First-principles data

Compound, Space group, System, Method, Remark, Substitution energy [eV]
MgCu4Bi intermetallic, F-43m, "Cd_Bi defect, 1 in every 4 substituted", PBEsol, doubtful, -0.8
SrBi2Al2O7, R32, "Pb substituting for Bi, 1 in 8", LDA, doubtful: it includes the strain energy of another functional's geometry, 1.7